First-principles data

We ran LAK on r2SCAN geometries on an In atom (neighbours O at 2.10, 2.20, 2.21 and 2.22 Å; nearest metal Ga at 3.07 Å; 3.54 Å from the defect) with the most spin in its sphere at interstitial H (charge 0; as a hydroxyl; nearest metals Ga at 2.4 Å, Zn at 2.6 Å, In at 2.7 Å, Ga at 3.2 Å and Zn at 3.2 Å) in a-InGaZnO4 at a low density of 4.75 g/cm³ (remark: not checked against measurements; a learned potential made the glass; it may ionize in a larger cell; the isotropic part lacks core polarization) and found that its a_iso(¹¹⁵In) is 5881 MHz, its weakest principal hyperfine coupling to the indium-115 nucleus is 5790 MHz, its ¹¹⁵In HFCC (intermediate-magnitude principal component) is 5795 MHz and its A_max(¹¹⁵In) (hyperfine principal value of largest magnitude) is 6058 MHz.